Simulation summary

bare β-Si3N4(0001), reaction AlMe2(OiPr) → AlMe(OiPr)* + Me* (dissociative adsorption), 1.50 nm² cell
functional: ωB97M-V//r2SCAN+rVV10
remark: not checked against measurements
E_ads before reaction (negative = bound): -5.50 eV
energy of the product relative to the separated reactants: -6.80 eV
product energy referenced to the separated reactants, at the energetically preferred site found: -6.92 eV

otherwise H-terminated Ge(001)-(2×1), reaction SiCl4(g) → SiCl3* + Cl* (dissociative adsorption) at the two atoms of one dimer (bare Ge and bare Ge), periodic surface cell, 2.56 nm²
functional: rev-vdW-DF2//r2SCAN+rVV10
remark: not checked against measurements
E_ads before reaction (negative = bound): -0.40 eV
energy of the product relative to the separated reactants: -1.49 eV

hydroxylated α-cristobalite SiO₂(101) with 4.9 single silanols per nm², reaction Hf-O-H* + SiMe3(NMe2) → Hf-O-SiMe3* + HNMe2 (next cycle's ligand exchange; following O-H* + HfCl4 → O-HfCl3* + HCl and then O-HfCl3* + H2O → O-HfCl2(OH)* + HCl and then O-HfCl2(OH)* + H2O → O-HfCl(OH)2* + HCl and then O-HfCl(OH)2* + H2O → O-Hf(OH)3* + HCl; the grafted Hf is bonded to one O and one OH of the surface), periodic surface cell, 1.63 nm²
functional: rev-vdW-DF2//r2SCAN+rVV10
remark: not checked against measurements
E_ads before reaction (negative = bound): -0.83 eV
reaction energy after desorption of the gaseous product, relative to the separated reactants: -0.98 eV
E_rxn with the gaseous product still adsorbed, relative to the separated reactants: -1.23 eV
desorption energy of the gaseous product: 0.24 eV

α-Al₂O₃(0001), hydroxylated, 15.3 bridging OH groups/nm², reaction O-H* + SiMe3(NMe2) → O-SiMe3* + HNMe2 (first ligand exchange), periodic surface cell, 1.37 nm²
functional: ωB97M-V//r2SCAN+rVV10
remark: not checked against measurements
E_ads before reaction (negative = bound): -0.87 eV
reaction energy after desorption of the gaseous product, relative to the separated reactants: -0.62 eV

(100)-(2×1) Si₀.₅Ge₀.₅ with one F on each dimer atom, etch step F2(g) → F (on a further Ge) + F (on the site's own Ge), with none of the surface's bonds parted (the first reaction of F2 near the Ge-Si dimer bond of (*Ge)2(*SiF)GeF), 1.22 nm^2 surface supercell
functional: rev-vdW-DF2//r2SCAN+rVV10
remark: not checked against measurements; one random arrangement of the alloy
E_ads before reaction (negative = bound): -0.13 eV

InP(100)-(2×2), ending in P dimers with one H each, etch step *In + *PH2 + HF(g) → *In-F + PH3(g) (HF turning PH2 into PH3; once the site has reacted with 1 HF), 1.39 nm^2 surface supercell
functional: RPBE//r2SCAN+rVV10
remark: not checked against measurements
E_ads before reaction (negative = bound): -0.18 eV
ΔE_r from isolated reactants to desorbed products: 1.40 eV

clean Si₀.₇₅Ge₀.₂₅(001)-(2×1) at the in-plane lattice constant of Si (−1.0% strain), reaction GeH4(g) → GeH3* + H* (dissociative adsorption; GeH3 goes to the Ge atom and H to the Si atom) at the two atoms of one dimer (bare Si and bare Ge), periodic surface cell, 2.36 nm²
functional: HSE06-D3(BJ)//r2SCAN+rVV10
remark: not checked against measurements; one random arrangement of the alloy
E_ads before reaction (negative = bound): -0.60 eV
product energy referenced to the separated reactants, at the energetically preferred site found: -2.11 eV

clean GaAs(001)-β2(2×4), reaction HCl(g) → Cl* + H* (dissociative adsorption) at the two atoms of one dimer (bare As and bare As), top-layer dimer, 2.55 nm² cell
functional: rev-vdW-DF2//r2SCAN+rVV10
remark: not checked against measurements
E_ads before reaction (negative = bound): -0.26 eV
energy of the product relative to the separated reactants: 0.49 eV

clean (101̄0) surface of GaN, reaction NH3(g) → NH2* + H* (dissociative adsorption; NH2 goes to the Ga atom and H to the N atom) at two bonded surface atoms (bare Ga and bare N), periodic surface cell, 1.32 nm²
functional: ωB97M-V//r2SCAN+rVV10
remark: not checked against measurements
E_ads before reaction (negative = bound): -1.62 eV

bare Si(001)-2×1 surface with one As atom buried just below the reaction site, reaction SiH4(g) → SiH3* + H* (dissociative adsorption) at the two atoms of one dimer (bare Si and bare Si), periodic surface cell, 2.36 nm²
functional: HSE06-D3(BJ)//r2SCAN+rVV10
remark: not checked against measurements; its electronic state is in doubt
E_ads before reaction (negative = bound): -0.48 eV
energy of the product relative to the separated reactants: -2.10 eV

Si(110) surface with its remaining dangling bonds terminated by H, reaction SiH2Cl2(g) → SiHCl2* + H* (dissociative adsorption) at two top atoms that surface each other across a trough (bare Si and bare Si), periodic surface cell, 1.25 nm²
functional: HSE06-D3(BJ)//r2SCAN+rVV10
remark: not checked against measurements
E_ads before reaction (negative = bound): -0.46 eV
energy of the product relative to the separated reactants: -2.54 eV

aminated monoclinic HfO2(001), with 3.8 bridging NH2 and 3.8 bridging OH per nm², reaction N-H* + SiMe3(NMe2) → N-SiMe3* + HNMe2 (first ligand exchange), periodic surface cell, 1.06 nm²
functional: RPBE//r2SCAN+rVV10
remark: not checked against measurements
E_ads before reaction (negative = bound): 0.37 eV
reaction energy after desorption of the gaseous product, relative to the separated reactants: 0.28 eV
E_rxn with the gaseous product still adsorbed, relative to the separated reactants: 0.63 eV
desorption energy of the gaseous product: -0.35 eV

otherwise H-terminated Ge(001)-(2×1), reaction PH3(g) → PH2* + H* (dissociative adsorption; PH2 goes to the Ge atom and H to the Sn atom) at the two atoms of one dimer (bare Ge and bare Sn), periodic surface cell, 2.56 nm²
functional: HSE06-D3(BJ)//r2SCAN+rVV10
remark: not checked against measurements
E_ads before reaction (negative = bound): -1.12 eV
energy of the product relative to the separated reactants: -1.43 eV

bare Cu(111), reaction W(CO)6 → W(CO)5* + CO* (dissociative adsorption), 0.88 nm² cell
functional: rev-vdW-DF2//r2SCAN+rVV10
remark: not checked against measurements
E_ads before reaction (negative = bound): 0.09 eV
energy of the product relative to the separated reactants: -1.16 eV

θ-TaN(0001), with a full layer of NH in the places of the next N, reaction N-H* + HfCl4 → N-HfCl3* + HCl (first ligand exchange), periodic surface cell, 0.89 nm²
functional: RPBE//r2SCAN+rVV10
remark: not checked against measurements; its electronic state is in doubt
E_ads before reaction (negative = bound): 0.61 eV
reaction energy after desorption of the gaseous product, relative to the separated reactants: 0.32 eV
E_rxn with the gaseous product still adsorbed, relative to the separated reactants: 0.26 eV
desorption energy of the gaseous product: 0.05 eV

clean Si(001)-2x1, reaction AsH3(g) → AsH2* + H* (dissociative adsorption; AsH2 goes to the Si atom and H to the Sb atom) at the two atoms of one dimer (bare Si and bare Sb), periodic surface cell, 2.36 nm²
functional: rev-vdW-DF2//r2SCAN+rVV10
remark: not checked against measurements; the adsorbed state is at another site
E_ads before reaction (negative = bound): -0.79 eV